Formula  Symmetry  Case  Method  Remark  Result
bare monoclinic HfO2(-111)  -  surface Hf atom (bonded to 6 O, and to F of the adsorbate; 1.1 Å below the adsorbate-free surface's top heavy atom) beside intact adsorbed CF4, coverage 0.76 per nm²  HSE06 ΔSCF on r2SCAN+rVV10 geometries  its lab check passed, but had no case like this; less sure for a transition metal in a compound  ΔBE(Hf 4f7/2) vs. the substrate peak 0.33 eV
diamond cubic Si  Fd-3m  vacancy of Si next to a vacancy of Si, net spin 0 μB at charge 0 and 1 μB at charge -1  DD-r2SCAN  may be a broken-symmetry spin state; the spin is unsure  charge-state transition level (0/−) referenced to the VBM 0.72 eV; charge-state transition level (0/−) under the CBM 0.43 eV
InGaZnO4 (amorphous, low density, 5.24 g/cm³)  -  O atom (bonded to 3 Ga; to 2 Ga and 1 Zn without the defect; 1.89 Å from the defect) at an O vacancy (charge +2; the missing O was bonded to 1 In and 2 Ga; nearest metals Ga at 1.9 Å, Ga at 2.0 Å, In at 2.6 Å, In at 3.0 Å and Zn at 3.5 Å)  LAK on r2SCAN geometries  such values missed their lab check; a learned potential made the glass  ¹⁷O C_Q 5.28 MHz
non-crystalline In-Zn oxide of metal composition In:Zn = 1:3  -  O atom (bonded to 1 In and 3 Zn; to 1 In and 4 Zn without the defect; 3.22 Å from the defect) at an O vacancy (charge 0; the missing O was bonded to 2 In and 2 Zn; nearest metals In at 1.4 Å, Zn at 2.1 Å, In at 2.7 Å, Zn at 3.2 Å and Zn at 3.3 Å)  r²SCAN  not checked against measurements; a learned potential made the glass; includes a lasting rearrangement of the glass; with the core hole its sign may differ  O 1s binding energy shift in the initial-state approximation, relative to the O mean in the pristine film 0.05 eV; O 1s binding energy shift in the initial-state approximation, relative to the same atom without the defect -0.07 eV
SiGe oxide etching by aqueous HF plus H3O⁺ (cluster Si(OH)3-OGe(OH)3, Si-O bond broken)  -  3 extra explicit H2O, [preassociated etchant] = 1 M, associative mechanism  ωB97M-V/C-PCM//B3LYP-D4  this method missed its lab check; the change with temperature is unreliable  log₁₀(k_TST/s⁻¹) per bond (80 °C, [preassociated etchant] = 1 M) 1.0
amorphous In-Ga-Zn-O (In:Ga:Zn = 1:1:2)  -  O atom (of a hydroxyl; neighbours Zn at 2.03 Å (which has 4 O), Zn at 2.11 Å (5 O), In at 2.18 Å (6 O); H at 0.983 Å; 0.98 Å from the defect) at interstitial H (charge +1; as a hydroxyl; nearest metals In at 2.5 Å, Zn at 2.5 Å, Zn at 2.5 Å, Ga at 2.9 Å and In at 3.2 Å)  r2SCAN ΔSCF  a learned potential made the glass; without the cell's charged background, about 0.2 eV higher per unit of positive charge  O 1s XPS binding energy shift vs. the mean over O atoms in the defect-free film 1.87 eV
adsorbate-free Cu (111) facet  -  C atom (bonded to H and 2 N; C-N 1.32 to 1.34 Å) of intact adsorbed 1,2,4-triazole, surface concentration Γ = 1.14 nm⁻²  RPBE ΔSCF on r2SCAN+rVV10 geometries  its lab check passed, but had no case like this; a charge-transfer final state, so the main line may lie higher  C 1s core-level binding energy relative to E_F (calibrated against one experimental peak) 286.43 eV
non-crystalline Ga-Zn oxide of metal composition Ga:Zn = 1:5  -  Zn atom (bonded to 4 O; 3.43 Å from the defect) at interstitial H (charge -1; as H on metal; nearest metals Zn at 1.7 Å, Zn at 2.0 Å, Zn at 2.2 Å, Zn at 3.0 Å and Ga at 3.2 Å)  r²SCAN  not checked against measurements; a learned potential made the glass; usually not the lowest form at this charge; without the cell's charged background, about 0.2 eV higher per unit of positive charge; with the core hole its sign may differ  Zn 1s binding energy shift in the initial-state approximation, relative to the Zn mean in the pristine film -0.49 eV; Zn 1s binding energy shift in the initial-state approximation, relative to the same atom without the defect -0.24 eV
the gas-phase ion-pair formation e⁻ + SnEt2Cl2 → SnEtCl2⁻ + C2H5⁺ + e⁻  -  -  r2SCAN-D4//ωB97X-D3(BJ)  not checked against measurements  thermochemical threshold E_th(0 K) 7.72 eV
non-crystalline In-Ga oxide of metal composition In:Ga = 1:2  -  O atom (bonded to 1 In and 2 Ga at 1.80 to 2.09 Å), quenched structure 1, no defects  r2SCAN with semicore states  such values missed their lab check; a learned potential made the glass  ¹⁷O C_Q 5.75 MHz
CH2CN* → CHCN* + H* on W(110)  -  -  optB88-vdW//rev-vdW-DF2  not checked against measurements  energy of reaction with all species adsorbed separately -0.16 eV
alpha-aluminum(III) oxide  #167  interstitial Zn, direction-averaged, q = +2, n_def = 1e20 cm⁻³, carrier-phonon scattering not included  HSE06 (partly with r2SCAN force constants) + T-matrix and Boltzmann transport  the same calculation in r2SCAN missed its lab check on dopants that give free carriers; the defect's scattering is probably a little low  κ_L (300 K, boundary MFP 20 nm) 10.1 W m⁻¹ K⁻¹; κ_L (300 K, boundary MFP 100 nm) 15.7 W m⁻¹ K⁻¹; κ_L (300 K, boundary MFP 1000 nm) 23.0 W m⁻¹ K⁻¹
hydrogenated amorphous silicon nitride (a-SiN:H, 20 at.% H, Si44N62H26 supercell)  -  reaction Si-H + HF → Si-F + H2 of one molecule with one Si-H bond, at one 1.47 Å bond picked as typical, with the attacked Si bonded to H at 1.47, N at 1.74, N at 1.75 and N at 1.77 Å, and the leaving H to 1 Si, in the product  r2SCAN+rVV10  the glass is a bond-switching model  Si(attacked)–F(molecule) distance 1.60 angstrom
gaseous CF3CCH2  -  -  ωB97M-V//ωB97X-D3(BJ)  not checked against measurements  electron affinity E(optimized neutral) − E(optimized anion) 1.96 eV
bcc Mo asymmetric Σ75 (3 -4 0)/(2 -11 10) GB, 52.2° misorientation, with interstitial O  -  position 27 in the MLIP stability order of 142 sites (most stable = 1), coverage of 0.67 solute atoms per nm²  GGA-PBEsol  not checked against measurements; the solute changed the boundary's structure  segregation energy E_seg, referenced to the lowest-energy site in bulk Mo (negative means segregation is favorable) -2.52 eV
dissociation of adsorbed cyclo[C(CH3)(SiH)CHCHCHCH] into adsorbed MeCp and SiH on the Si-terminated (011) surface of PtSi (lattice parameters b < a < c)  -  -  rev-vdW-DF2  -  d(C–Si) at the transition state for the bond being cleaved 2.81 angstrom; absolute value of the transition-state imaginary frequency, frozen slab 122 cm⁻¹; q_ads(TS), net Bader charge -0.49 e; E_ZPE(TS) − E_ZPE(IS) -0.06 eV
free-standing (110) slab of monoclinic (P21/c) Hf0.5Zr0.5O2 with 8 cation layers  -  alternately stacked Hf and Zr planes, 2 F replacing one O at a coverage of 2 substitution(s) per 38 Å² cell on each face  r2SCAN+rVV10  not checked against measurements  mean cation Bader charge Q_B in cation layer 7 from the higher-vacuum-level side 2.69 e; mean cation Bader charge Q_B in cation layer 8 from the higher-vacuum-level side 2.69 e
Ta(NtBu)(NEt2)3 adsorbed on bare C54-TiSi2(001)  -  coverage 0.64 per nm², intact  r2SCAN+rVV10  partly dissociated, with a bond stretched by over 18%; the thin slab distorts; the surface is metastable, as it has a lower form; at best metastable, as a reacted form is lower in r2SCAN+rVV10; a bond of the surface opens  E_def(surface) 0.94 eV; molecular deformation energy on adsorption 4.40 eV; E_int between the deformed adsorbate and surface -7.87 eV; non-local dispersion part of the adsorption energy -1.48 eV
O interstitial in 1:4:1 (In:Ga:Zn) amorphous In-Ga-Zn oxide  -  at a site where it rests at charge 0 as a peroxide ion, with O bonded to Ga at 1.89 Å, In at 2.11 Å, and O bonded to Ga at 1.94 Å, Zn at 2.10 Å, Fermi level at the conduction band minimum, against ½O2  HISS  a learned potential made the glass; not checked against measurements, and a related check on crystals missed; a single hole may be bound too weakly; one site in one model  ΔE_f (charge -1) -0.60 eV
Cl at the coincidence interface of Mo(110) with O-terminated α-quartz SiO2(0001)  -  one solute atom per 1.19 nm², matched at 17:6 surface cells, rotated by 4.7°, SiO2 strained by -0.9% and -4.3%  r²SCAN  not checked against measurements; an idealized interface, with no sites tried inside the SiO2; the partner has distorted  solute segregation energy to the lowest-energy site from a substitutional site in bulk Mo (negative if bound) -4.47 eV
gas-phase reaction Zn(allyl)2 → Zn(allyl) + allyl  -  -  PBE0-D3(BJ)  -  minimum Zn-C distance to the leaving ligand in the reactant 1.949 angstrom; longest Zn–C distance to the leaving group in the reactant 3.683 angstrom; total WMBO to the leaving ligand 0.56; relaxed force constant of the bond that breaks 206 N/m; q_Bader(leaving ligand) in the reactant -0.41 e; non-ZPE-corrected dissociation energy to fragments in their unrelaxed geometries 291 kJ/mol
alpha-quartz silicon(IV) oxide  -  F–F defect pair (F_O–F_i), charge 0, atom: F with 1 Si at 1.59 Å, part of the defect, the lower in binding energy of 2 such  HSE06 ΔSCF on r2SCAN geometries  such values missed their lab check, which had only other elements  F 1s core-level shift with respect to F_O in the +1 charge state -4.13 eV
AlN(10-10) with NH2 and H coadsorbed one per site on all first-layer Al and N atoms respectively  -  loss peak (mostly the scissor of NH2 bonded to Al) in the infrared difference spectrum (after less before, reacting groups only, field normal to the surface, 20 cm-1 line width) of the step N-H* + Hf(NMe2)4 → N-Hf(NMe2)3* + HNMe2, computational cell 0.9 nm² in area  r2SCAN+rVV10  noisy force constants; the product may have lower forms  harmonic normal-mode frequency 1558 cm⁻¹
e + BFCl → F + BCl+ + 2e (dissociative ionization, gas phase)  -  -  PBE0-D3(BJ)//ωB97X-D3(BJ)  not checked against measurements  thermochemical threshold E_th(0 K) 15.29 eV
Ru(0001) with 4.0 F/nm² on the terrace  -  etch step *RuF3 + *F → RuF4(g) (the Ru is an adatom, and takes F from the terrace), periodic surface cell, 1.01 nm² in area  RPBE//r2SCAN+rVV10  not checked against measurements; a higher saddle may lie on the way; a structure isn't fully relaxed; its electronic state is in doubt  activation energy E_a 0.61 eV; energy barrier of the back reaction from the adsorbed products 0.13 eV
P42/nmc tetragonal ZrO2, Sr on 3.12% of cation sites, compensating O vacancies on 1.56% of O sites  -  -2% biaxial strain relative to the polar phase's (001) plane, lowest-energy orientation for this phase, one Zr31SrO63 SQS cell  r2SCAN+rVV10  -  effective coordination number of strontium 6.8; d_mean(Sr), bond length 2.432 angstrom; effective coordination number of zirconium 6.5; d_mean(Zr), bond length 2.144 angstrom; effective coordination number of oxygen 3.3; d_mean(O), bond length 2.147 angstrom
gaseous AlCl3  -  name: aluminium trichloride  ωB97M-V without VV10//ωB97X-D3(BJ)  not checked against measurements  mean electronic polarisability at zero frequency 9.44 Å3
Co/Si-terminated CoSi(100) with one Si atom in the outermost plane replaced by S  -  S displaced from the lattice site after relaxation  BEEF-vdW on rescaled rev-vdW-DF2 geometries  the same calculation in rev-vdW-DF2 missed its lab check on pure metals  segregation energy E_seg with respect to the same type of site at a depth of 4.4 Å (negative if this site is favoured) -2.21 eV
gas-phase reaction MoH4 → MoH3 + H  -  -  a collision-limit estimate on r2SCAN-D4//PBE0-D3(BJ)  not checked against measurements  log10 of the upper limit to the high-pressure-limit rate constant (s⁻¹) at 200 °C -10.2; log10 of the upper limit to the high-pressure-limit rate constant (s⁻¹) at 300 °C -5.5; log10 of the upper limit to the high-pressure-limit rate constant (s⁻¹) at 400 °C -2.1
scission of AlHBr2* into AlHBr* and Br* on γ-TiAl(110) terminated by Al  -  -  harmonic transition-state theory on optB88-vdW//rev-vdW-DF2  the same calculation in rev-vdW-DF2 missed its lab check on barriers  log₁₀ of the forward rate constant k_f (s⁻¹) at 200 °C 9.3; log₁₀ of the forward rate constant k_f (s⁻¹) at 300 °C 9.8; log₁₀ of the forward rate constant k_f (s⁻¹) at 400 °C 10.2; log10 of the reverse reaction rate per site in s⁻¹ at unit coverages and 300 °C 11.8; log10 of the reactive sticking coefficient at 300 °C 0.0
aqueous conversion of [Co(C2H2N3)(H2O)5]⁺ (octahedral, quartet, ligand bound by 1 ring N) to [Co(C2H3N3)(OH)(H2O)3]⁺ (trigonal bipyramidal, quartet, ligand bound by 1 ring N, protonated at ring N)  -  balanced by liquid water; ligand, in any protonation state: 1,2,4-triazole  ωB97M-V/SMD//B3LYP-D4 with no outer waters  not checked against measurements  ΔG⦵ at 25 °C 24.2 kJ/mol
[In(C4H13N3)(H2O)3]³⁺ dissolved in water  -  octahedral, singlet, ligand bound by 3 amine N; ligand, in any protonation state: diethylenetriamine  ωB97M-V/SMD//B3LYP-D4 with 12 explicit outer waters  -  total intrinsic atomic orbital (IAO) charge on the outer waters 0.58 e